DFT results

Within r2SCAN, In2YNaCl6 [R3, No. 146] is found to have an average volume per atom of 29.6 Å³ per atom.

Within HSEsol, Cs2SrMnI6 [Fm-3m] is found to have a largest atomic spin magnetic moment of 4.669 μ_B, a Poisson's ratio from the Hill-averaged bulk and shear moduli of 0.312, a longitudinal sound velocity vl (polycrystalline) of 2.600 km s⁻¹, a vt (polycrystal) of 1.358 km s⁻¹ and a θD from elastic constants of 128.2 K.